DFT results

r2SCAN predicts that cubic Tb-Ni-Au compound TbNi₄Au (110) (F4̄3m) (terminated by half a plane of Ni over TbNi₂Au) has a perpendicular relaxation of the outermost nickel atoms away from the slab's central plane of -0.21 Å.
r2SCAN gives hexagonal La₃FeSiS₇ (101̄1) (P6₃) (terminated by half a plane of S over LaS, from the bulk band edges) a CBM depth below vacuum of 4.1 eV.